{"formula": "a Se vacancy with added F near the interface of amorphous Al2O3 on monolayer WSe2", "case": "1.6 Å into the monolayer WSe2 from interface 1", "xc": "r2SCAN+rVV10", "remark": "one site in one model; includes a wider rearrangement of the stack; the same calculation in HSE06 missed its lab check", "ε(+1/-1) − E_VBM (monolayer WSe₂) [eV]": 0.12, "ε(-1/-2) − E_VBM (monolayer WSe₂) [eV]": 1.31}